Simulation summary

the K2NiF4-type dibarium stannate (100) surface (terminated by Ba₂SnO₄ over Ba₂SnO₄) was studied in r2SCAN, where its surface energy equals 0.99 J/m2.
Fe hopping between interstitial positions in hafnium(IV) oxide (monoclinic, q=0, unpaired electrons: 2) was studied in HSE06 (remark: this method missed its lab check), where its migration barrier (within the (1 0 0) plane) equals 2.48 eV.